First-principles data

cubic SiGe(110)/tetragonal AlInP2(112) [zincblende (110)], fit 2
functional: r2SCAN+rVV10 with dielectric-dependent hybrid r2SCAN band edges
remark: not checked against measurements
band offset VBM(SiGe) − VBM(AlInP2): 1.03 eV
band offset CBM(SiGe) − CBM(AlInP2): -0.32 eV

rhombohedral YOF(0001)/rhombohedral CsICl2(01-12)
functional: r2SCAN+rVV10 with HSE06 band edges
band offset VBM(YOF) − VBM(CsICl2): -0.72 eV
band offset CBM(YOF) − CBM(CsICl2): 2.74 eV